Computed values

orthorhombic Al2Ti in Cmmm, stoichiometric, a < b by r2SCAN + transition-state theory with r2SCAN vibrations (remark: this method missed its lab check on diffusion in compounds; a lower path may exist) → local Arrhenius slope at 300 °C, as an activation energy, of the net-transport (not tracer) diffusivity of Al in the b direction 3.52 eV, log10 D_Al (cm²/s) at 100 °C, ∥ b, net transport, not tracer -48.0, log10 D_Al (cm²/s) at 300 °C, ∥ b, net transport, not tracer -31.4, log10 D_Al (cm²/s) at 400 °C, ∥ b, net transport, not tracer -26.8, pre-exponential factor of the net-transport (non-tracer) diffusion coefficient of Al along the b axis 0.3 cm²/s, activation volume ΔV* of the net-transport diffusion coefficient of Al along b (not the tracer coefficient) 0.94 atomic volumes